Calculated properties

A Zn atom (bonded to 3 O and 1 H; to 4 O without the defect; 1.68 Å from the defect) at an O vacancy with one H 2.1 Å away (charge -1; as H on metal; the missing O was bonded to 1 Ga and 2 Zn; the metals nearest to the vacant site are Ga at 1.4 Å, Zn at 1.7 Å, Zn at 1.7 Å, Zn at 2.9 Å and Ga at 3.2 Å) in amorphous Ga-Zn mixed oxide with a molar Ga-to-Zn ratio of 1:5 was studied in r²SCAN (remark: not checked against measurements; a learned potential made the glass; metals trap two of the electrons, and in HSE06 such forms are almost never as stable as charge +1; without the cell's charged background, about 0.2 eV higher per unit of positive charge; with the core hole its sign may differ), where its Zn 1s binding energy shift without final-state effects, relative to the Zn average in the defect-free film equals 0.63 eV and its initial-state Zn 1s core-level binding energy shift relative to the same atom in the defect-free structure equals 0.81 eV.